crystal; method; result
single Sc-for-Al substitution 4.2 Å under the mixed Al–Ni termination of NiAl(110); rev-vdW-DF2; "h_Sc above the clean-surface top atomic plane -4.11 angstrom; off-center displacement of Sc 0.06 angstrom; shortest d(Sc–Ni) 2.56 angstrom; shortest d(Sc–Al) 2.90 angstrom; Bader charge on Sc 1.34 e; largest host-lattice atomic displacement u_max 0.13 angstrom"
Sc in place of one Si atom 6.1 Å below the Si-terminated CoSi2(111) surface; rev-vdW-DF2; "h_Sc above the clean-surface top atomic plane -6.05 angstrom; off-center displacement of Sc 0.04 angstrom; shortest d(Sc–Co) 2.42 angstrom; shortest d(Sc–Si) 2.75 angstrom; Bader charge on Sc 1.32 e; largest host-lattice atomic displacement u_max 0.20 angstrom"